DFT results

Compound & Space group & Case & Functional & Formation energy [eV/atom] \\
\hline
Cs2MnF6 & Fm-3m, No. 225 & - & r2SCAN+U & -3.0 \\
BiGaSe3 & Ama2, No. 40 & - & r2SCAN+D4 & -0.5 \\
Ga26SnN27 & Fm-3m, No. 225 & - & r2SCANh & -0.2 \\
SrCa3O4 & Pm-3m, No. 221 & - & r²SCAN & -3.1 \\
Ru63Te & Fmm2, No. 42 & NSP calculation & r²SCAN & 0.0 \\
HfTaN2 & Pbcm, No. 57 & - & OFR2 & -1.5 \\
Ni7CrTa16O48 & C2/m & - & r2SCAN+U & -2.8 \\
NiSc4O8 & Cmmm, No. 65 & - & r2SCAN+U+rVV10 & -2.9 \\